{"compound": "α-quartz SiO2", "space_group": "P3221", "system": "Al on Si's site next to F on O's site, in its lowest form at each charge", "method": "hybrid DFT (HSE06)", "remark": "the pair may not be bound; not checked against measurements", "P_min (q = -2, E_F at VBM), lowest principal value of the elastic dipole tensor P_ij (P > 0 for expansion) [eV]": -3.1, "second-largest principal value of the elastic dipole tensor P_ij at q = -2 with the Fermi level at the valence band edge (positive sign for expansion) [eV]": 3.3, "elastic dipole tensor, max. principal value (q = -2, E_F at VBM, > 0 for expansion) [eV]": 7.3}
{"compound": "ZrHfO4", "space_group": "Pc", "system": "Ta_Hf–Sr_Hf center, ordered alloy, lowest-energy configuration for each charge state", "method": "hybrid DFT (HSE06)", "remark": "not checked against measurements", "P_min (q = -1, E_F at VBM), lowest principal value of the elastic dipole tensor P_ij (P > 0 for expansion) [eV]": 10.5, "second-largest principal value of the elastic dipole tensor P_ij at q = -1 with the Fermi level at the valence band edge (positive sign for expansion) [eV]": 13.6, "elastic dipole tensor, max. principal value (q = -1, E_F at VBM, > 0 for expansion) [eV]": 19.5}
{"compound": "tetragonal HfSiO4", "space_group": "I4_1/amd", "system": "P_Si–B_Si center, global-minimum configuration found for each charge state", "method": "HSEsol", "remark": "not checked against measurements", "minimum principal component of the elastic dipole tensor for q = 0 (positive = expansive) [eV]": -20.9, "intermediate principal elastic dipole component, charge 0 (sign convention: positive = expansive) [eV]": -11.2, "largest principal value of the elastic dipole tensor in charge state 0 (positive for lattice expansion) [eV]": -10.9}
{"compound": "zinc-blende InP", "system": "O_P–C_P center, global-minimum configuration found for each charge state", "method": "DD-r2SCAN", "minimum principal component of the elastic dipole tensor for q = 0 (positive = expansive) [eV]": -17.9, "intermediate principal elastic dipole component, charge 0 (sign convention: positive = expansive) [eV]": -17.5, "largest principal value of the elastic dipole tensor in charge state 0 (positive for lattice expansion) [eV]": -9.3}
{"compound": "corundum (Al2O3)", "system": "N_O–Mg_Al center, global-minimum configuration found for each charge state", "method": "DFT (r2SCAN)", "remark": "the supercell may bias an open shell's anisotropy; not checked against measurements", "P_min (q = -1, E_F at VBM), lowest principal value of the elastic dipole tensor P_ij (P > 0 for expansion) [eV]": 3.9, "second-largest principal value of the elastic dipole tensor P_ij at q = -1 with the Fermi level at the valence band edge (positive sign for expansion) [eV]": 14.5, "elastic dipole tensor, max. principal value (q = -1, E_F at VBM, > 0 for expansion) [eV]": 15.3}
{"compound": "beta-Si3N4", "space_group": "P6_3/m", "system": "point defect Fe_Si, global-minimum configuration found for each charge state", "method": "hybrid DFT (HSE06)", "remark": "the spin is unsure; the supercell may bias an open shell's anisotropy; not checked against measurements", "minimum principal component of the elastic dipole tensor for q = 0 (positive = expansive) [eV]": 10.0, "intermediate principal elastic dipole component, charge 0 (sign convention: positive = expansive) [eV]": 10.5, "largest principal value of the elastic dipole tensor in charge state 0 (positive for lattice expansion) [eV]": 15.4}
{"compound": "4H-SiC", "system": "Si_C–Sc_Si center, global-minimum configuration found for each charge state", "method": "hybrid DFT (HSE06)", "remark": "not checked against measurements", "P_min (q = +1, E_F at VBM), lowest principal value of the elastic dipole tensor P_ij (P > 0 for expansion) [eV]": 11.7, "second-largest principal value of the elastic dipole tensor P_ij at q = +1 with the Fermi level at the valence band edge (positive sign for expansion) [eV]": 28.6, "elastic dipole tensor, max. principal value (q = +1, E_F at VBM, > 0 for expansion) [eV]": 36.2}
{"compound": "o-HfO2", "space_group": "Pca2_1", "system": "H_i–Sr_Hf center, global-minimum configuration found for each charge state", "method": "DD-r2SCAN", "remark": "not checked against measurements", "P_min (q = -3, E_F at VBM), lowest principal value of the elastic dipole tensor P_ij (P > 0 for expansion) [eV]": 16.1, "second-largest principal value of the elastic dipole tensor P_ij at q = -3 with the Fermi level at the valence band edge (positive sign for expansion) [eV]": 23.4, "elastic dipole tensor, max. principal value (q = -3, E_F at VBM, > 0 for expansion) [eV]": 37.5}
{"compound": "cubic Ni", "space_group": "Fm-3m", "system": "Vac_Ni–Au_Ni center, lowest-energy state along the hop path", "method": "DFT (PBEsol)", "remark": "the same calculation in RPBE missed its lab check", "lowest eigenvalue of the elastic dipole tensor (positive for lattice expansion) [eV]": 2.4, "intermediate principal elastic dipole component (sign convention: positive = expansive) [eV]": 5.2, "elastic dipole tensor, max. principal value (> 0 for expansion) [eV]": 5.9}
{"compound": "monoclinic ZrO2", "space_group": "P2_1/c", "system": "Sr_Zr–C_O center, global-minimum configuration found for each charge state", "method": "hybrid DFT (HSE06)", "remark": "the supercell may bias an open shell's anisotropy; not checked against measurements", "P_min (q = -1, E_F at VBM), lowest principal value of the elastic dipole tensor P_ij (P > 0 for expansion) [eV]": 11.1, "second-largest principal value of the elastic dipole tensor P_ij at q = -1 with the Fermi level at the valence band edge (positive sign for expansion) [eV]": 22.6, "elastic dipole tensor, max. principal value (q = -1, E_F at VBM, > 0 for expansion) [eV]": 30.7}
{"compound": "beta-Ga2O3", "space_group": "C2/m", "system": "Vac_Ga–Ti_Ga center, global-minimum configuration found for each charge state", "method": "hybrid DFT (HSE06)", "remark": "not checked against measurements", "P_min (q = -2, E_F at VBM), lowest principal value of the elastic dipole tensor P_ij (P > 0 for expansion) [eV]": -8.1, "second-largest principal value of the elastic dipole tensor P_ij at q = -2 with the Fermi level at the valence band edge (positive sign for expansion) [eV]": 6.5, "elastic dipole tensor, max. principal value (q = -2, E_F at VBM, > 0 for expansion) [eV]": 9.3}
{"compound": "diamond cubic Si", "system": "F_i–Au_Si center, global-minimum configuration found for each charge state", "method": "DFT (r2SCAN)", "P_min (q = +1, E_F at VBM), lowest principal value of the elastic dipole tensor P_ij (P > 0 for expansion) [eV]": 0.9, "second-largest principal value of the elastic dipole tensor P_ij at q = +1 with the Fermi level at the valence band edge (positive sign for expansion) [eV]": 7.6, "elastic dipole tensor, max. principal value (q = +1, E_F at VBM, > 0 for expansion) [eV]": 19.1}
{"compound": "wurtzite AlN", "space_group": "P63mc", "system": "S on N's site next to Zn on Al's site, in its lowest form at each charge", "method": "DFT (r2SCAN)", "remark": "not checked against measurements", "minimum principal component of the elastic dipole tensor for q = 0 (positive = expansive) [eV]": 18.3, "intermediate principal elastic dipole component, charge 0 (sign convention: positive = expansive) [eV]": 19.8, "largest principal value of the elastic dipole tensor in charge state 0 (positive for lattice expansion) [eV]": 19.9}
{"compound": "wurtzite ZnO", "space_group": "P6_3mc", "system": "Si_Zn–Cu_Zn center, global-minimum configuration found for each charge state", "method": "hybrid DFT (HSE06)", "remark": "a doubtful electronic state; not checked against measurements", "P_min (q = +2, E_F at VBM), lowest principal value of the elastic dipole tensor P_ij (P > 0 for expansion) [eV]": -2.1, "second-largest principal value of the elastic dipole tensor P_ij at q = +2 with the Fermi level at the valence band edge (positive sign for expansion) [eV]": 2.5, "elastic dipole tensor, max. principal value (q = +2, E_F at VBM, > 0 for expansion) [eV]": 4.1}
{"compound": "cubic Y2O3", "space_group": "Ia-3", "system": "point defect Fe_Y, global-minimum configuration found for each charge state", "method": "DFT (r2SCAN)", "remark": "the supercell may bias an open shell's anisotropy; not checked against measurements", "P_min (q = +1, E_F at VBM), lowest principal value of the elastic dipole tensor P_ij (P > 0 for expansion) [eV]": -18.6, "second-largest principal value of the elastic dipole tensor P_ij at q = +1 with the Fermi level at the valence band edge (positive sign for expansion) [eV]": -12.0, "elastic dipole tensor, max. principal value (q = +1, E_F at VBM, > 0 for expansion) [eV]": -10.1}
{"compound": "cubic BN", "space_group": "F-43m", "system": "C_N–C_B center, global-minimum configuration found for each charge state", "method": "DD-r2SCAN", "remark": "not checked against measurements", "P_min (q = +1, E_F at VBM), lowest principal value of the elastic dipole tensor P_ij (P > 0 for expansion) [eV]": -1.2, "second-largest principal value of the elastic dipole tensor P_ij at q = +1 with the Fermi level at the valence band edge (positive sign for expansion) [eV]": 3.0, "elastic dipole tensor, max. principal value (q = +1, E_F at VBM, > 0 for expansion) [eV]": 4.0}